Simulation summary

At the r2SCAN+rVV10 with HSE06 band edges level, I4/mmm Bi₂O₂Se (103) covered by Fm-3m CaF₂ (110), lattice match 3 shows a VBO (CaF₂ relative to Bi₂O₂Se) of -4.28 eV and a CBO (CaF₂ relative to Bi₂O₂Se) of 4.27 eV. At the r2SCAN+rVV10 with HSE06 band edges level, Pnma SrCO₃ (101) covered by P3₂21 SiO₂ (10-10) shows a VBO (SiO₂ relative to SrCO₃) of -1.39 eV and a CBO (SiO₂ relative to SrCO₃) of 0.0762 eV. According to r2SCAN+rVV10 with HSE06 band edges, R3m CsGeI₃ (11-20) covered by Fm-3m LiI (110) has a VBO (LiI relative to CsGeI₃) of -0.896 eV and a CBO (LiI relative to CsGeI₃) of 3.00 eV. According to r2SCAN+rVV10 with HSE06 band edges, Pm-3m PbTiO₃ (100) covered by Fm-3m Na₂S (111) has a VBO (Na₂S relative to PbTiO₃) of 0.421 eV and a CBO (Na₂S relative to PbTiO₃) of 1.30 eV. According to r2SCAN+rVV10 with HSE06 band edges, P-3m1 La₂O₃ (0001) covered by R-3m GaGeTe (0001), lattice match 3 has a VBO (GaGeTe relative to La₂O₃) of 1.84 eV and a CBO (GaGeTe relative to La₂O₃) of -2.63 eV. At the r2SCAN+rVV10 with HSE06 band edges level, R3m MoS₂ (0001) covered by P-3m1 MgBr₂ (0001), lattice match 2 shows a VBO (MgBr₂ relative to MoS₂) of -2.20 eV and a CBO (MgBr₂ relative to MoS₂) of 1.85 eV. At the r2SCAN+rVV10 with HSE06 band edges level, Pnma Ba3GeO(010) on Ibam SiS2(010) shows a VBO (Ba₃GeO relative to SiS₂) of 3.23 eV and a CBO (Ba₃GeO relative to SiS₂) of -0.0696 eV. At the r2SCAN+rVV10 with HSE06 band edges level, R3c BiAlO3(11-20) on Pnma LaGaO3(001) shows a VBO (BiAlO₃ relative to LaGaO₃) of 0.341 eV and a CBO (BiAlO₃ relative to LaGaO₃) of -1.48 eV. According to r2SCAN+rVV10 with HSE06 band edges, Fd-3m CoAl₂O₄ (100) covered by Fm-3m LiF (100) has a VBO (LiF relative to CoAl₂O₄) of -2.30 eV and a CBO (LiF relative to CoAl₂O₄) of 4.46 eV. At the r2SCAN+rVV10 with HSE06 band edges level, Fm-3m CaS (100) covered by P4mm BaTiO₃ (100) shows a VBO (BaTiO₃ relative to CaS) of -1.70 eV and a CBO (BaTiO₃ relative to CaS) of -1.82 eV. At the r2SCAN+rVV10 with HSE06 band edges level, C2/m As₂Te₃ (001) covered by I4₁/amd CaCrO₄ (100) shows a VBO (CaCrO₄ relative to As₂Te₃) of -3.24 eV and a CBO (CaCrO₄ relative to As₂Te₃) of -0.350 eV. At the r2SCAN+rVV10 with HSE06 band edges level, P4₂/mnm SnO₂ (101) covered by R-3 NaBiO₃ (0001) shows a VBO (NaBiO₃ relative to SnO₂) of 0.595 eV and a CBO (NaBiO₃ relative to SnO₂) of 0.377 eV.